Calculated properties

A sheet of VSnSe4 in C2/m (2 layers) was studied in PBE+D3(BJ), where its E$_{vac}$ − E$_F$ equals 5.4 eV.
Within r2SCAN, a (100) film of TaTiSi2 (about 10 Å thick (on the ordered crystal's own axes), with Nb for the outermost Ti) is found to have an E$_{vac}$ − E$_F$ of 4.1 eV.
A (101) film of titanium hydride (ca. 8 Å thick, outermost hydrogen exchanged for fluorine) was studied in PBEsol, where its E$_{vac}$ − E$_F$ equals 4.0 eV.
The (010) facet of Fe-Co-Ni compound FeCoNi in Imm2 (7.0 Å thick film) was studied in PBEsol, where its E$_{vac}$ − E$_F$ equals 4.7 eV.